We ran SevenNet-0 (machine-learned potential) on the (101) surface plane of BaNi<sub>2</sub>P<sub>2</sub> (#139) (t<sub>film</sub> = 3.8 Å) and found that its surface energy is 0.7 J/m². When the (100) surface plane of ThCr2Si2-type Co<sub>2</sub>ScSi<sub>2</sub> (t<sub>film</sub> = 3.7 Å) is calculated with DFT (PBE) (remark: doubtful: it includes the strain energy of another functional's geometry), the surface energy is 2.2 J/m². When the (001) surface of Ti4NbN5 (Immm) (7.6 Å film) is calculated with PW91 (remark: doubtful: it includes the strain energy of another functional's geometry), the surface energy is 2.8 J/m². We ran BLYP on the (11-20) surface plane of InO<sub>3</sub>Sc (#161) (t<sub>film</sub> = 10.8 Å) (remark: doubtful: it includes the strain energy of another functional's geometry) and found that its surface energy is 1.2 J/m². We ran DFT (PBE) on the (001) surface of rock-salt NbC (Fm-3m) (11.2 Å film) and found that its surface energy is 1.4 J/m². Measurements on NbC (Fm-3m) find a mean surface energy of 2.35 J/m². We ran DFT-LDA on the (0001) surface plane of Se<sub>4</sub>Ti<sub>3</sub> (#176) (t<sub>film</sub> = 7.1 Å) (remark: doubtful: it includes the strain energy of another functional's geometry) and found that its surface energy is 1.0 J/m². When the (11-20) surface plane of Al<sub>2</sub>Si<sub>2</sub>Sr (#164) (t<sub>film</sub> = 6.3 Å) is calculated with PET-OMAD-S (machine-learned potential), the surface energy is 0.9 J/m². We ran DFT (PBE) on the (100) surface plane of Ge<sub>2</sub>MoSi<sub>2</sub>Ti (#5) (t<sub>film</sub> = 6.3 Å) and found that its surface energy is 1.6 J/m².